Q: What does r2SCAN give for antiperovskite SnSc₃C?
A: The volume is 19 Å³/atom.

Q: What does PBEsol give for tetragonal GaZrSc₂C (P4/mmm)?
A: The volume is 17 Å³/atom.

Task: estimate the HSE06 result for trigonal Al₂InP₂Sb (P3m1) (+1.2% isotropic strain within the (0001) plane).
Answer: calculated smallest direct gap 0.346 eV

Task: estimate the PET-OMat-S (machine-learned potential) result for tetragonal IrMo₂Si₃ (P4/mmm) (+3% biaxial strain parallel to (110), zero out-of-plane strain) (remark: without LO-TO splitting).
Answer: highest zone-center phonon frequency 298 cm-1

Task: estimate the TM result for rhombohedral NbHfC₂ (R3m).
Answer: volume 12 Å³/atom

Q: What does r²SCAN+SOC give for D1a Ni₄W (+2.4% uniaxial deformation along [110], cell otherwise fixed)?
A: The density of states within about 0.2 eV of the Fermi level is 0.875 states/eV per atom.

Q: What does HSE06 give for stannite CdCu₂SiTe₄ (I4̄2m) (uniaxial strain ε = -2% along [100]) (remark: without LO-TO splitting)?
A: The highest zone-center phonon frequency is 370 cm-1.

Task: estimate the HSE06 result for rhombohedral Al₆Si₅ (R3̄c) (-1.6% isotropic strain within the (0001) plane) (remark: without LO-TO splitting).
Answer: highest zone-center phonon frequency 455 cm-1